When Pd2CuGa8 (C2/m, No. 12) is calculated with r2SCAN, the plasma energy ħω_p is 5.22 eV, the root mean square (RMS) electron velocity on the Fermi surface is 8.63 ×10⁵ m/s, the ρ0λ product is 16.6 ×10⁻¹⁶ Ω m², the ωp,min is 4.11 eV, the largest principal plasma frequency is 6.08 eV and the resistivity scaling figure of merit ρλ for the best axis is 12.8 ×10⁻¹⁶ Ω m².
We ran r2SCAN on Y6CuSe3S2 (C2/m, No. 12) and found that its plasma energy ħω_p is 2.43 eV, its root mean square (RMS) electron velocity on the Fermi surface is 3.82 ×10⁵ m/s, its ρ0λ product is 34.7 ×10⁻¹⁶ Ω m², its ωp,min is 2.35 eV, its largest principal plasma frequency is 2.50 eV and its resistivity scaling figure of merit ρλ for the best axis is 32.6 ×10⁻¹⁶ Ω m².
When GdNi2B2C (I4/mmm) is calculated with r2SCAN, the plasma energy ħω_p is 4.67 eV, the root mean square (RMS) electron velocity on the Fermi surface is 4.75 ×10⁵ m/s, the ρ0λ product is 11.4 ×10⁻¹⁶ Ω m², the ωp,min is 4.08 eV, the largest principal plasma frequency is 4.94 eV and the resistivity scaling figure of merit ρλ for the best axis is 10.5 ×10⁻¹⁶ Ω m².
When Ag7Ga2Al2 (Imm2) is calculated with r2SCAN, the plasma energy ħω_p is 6.03 eV, the root mean square (RMS) electron velocity on the Fermi surface is 9.63 ×10⁵ m/s, the ρ0λ product is 14.0 ×10⁻¹⁶ Ω m², the ωp,min is 5.45 eV, the largest principal plasma frequency is 6.81 eV and the resistivity scaling figure of merit ρλ for the best axis is 11.5 ×10⁻¹⁶ Ω m².